HSE12s gives A15 V₃Pt a D(E) averaged from about 0.4 eV below to about 0.4 eV above EF of 0.727 states/eV per atom.

vdW-DF predicts that an Al dopant on a Ni site (AlNi) in NiCo₂O₄ (I4₁/amd) (1 out of 4) has a D(E) averaged from about 0.4 eV below to about 0.4 eV above EF of 0.473 states/eV per atom, a spin polarization ratio near the Fermi energy of -64.30 %, a net magnetic moment of the simulation cell (spin only) of 4.998 μB and a largest atomic spin magnetic moment of 1.295 μB.

PBEsol predicts that Fe substituting for Zr (12-fold site) in Zr5Te4 (I4/m) (1 in 15) has a D(E) averaged from about 0.4 eV below to about 0.4 eV above EF of 0.583 states/eV per atom, a spin polarization ratio near the Fermi energy of -0.35 %, a net magnetic moment of the simulation cell (spin only) of 2.126 μB and a largest atomic spin magnetic moment of 2.474 μB.

PBEsol predicts that a Ru dopant on a Ta site (RuTa) in TaSi₂ (P3₁12) (1 out of 9) has a D(E) averaged from about 0.4 eV below to about 0.4 eV above EF of 0.284 states/eV per atom.

HSE06 gives a neutral Ge interstitial (Geᵢ) in CaGe₂P₂ (R-3m) (supercell of 35 atoms) a D(E) averaged from about 0.4 eV below to about 0.4 eV above EF of 0.140 states/eV per atom.

OFR2 predicts that Ba₂AuSn₃ (Fmmm) has a D(E) averaged from about 0.4 eV below to about 0.4 eV above EF of 0.375 states/eV per atom.

r2SCAN gives a Zr dopant on a Hf site (ZrHf) (site 2 of 3) in Hf₅TiC₂N₄ (C2/m) (20% Zr substitution) a D(E) averaged from about 0.4 eV below to about 0.4 eV above EF of 0.276 states/eV per atom.

BLYP predicts that ZrPd₉Au₂ (P4/mmm) has a D(E) averaged from about 0.4 eV below to about 0.4 eV above EF of 0.867 states/eV per atom.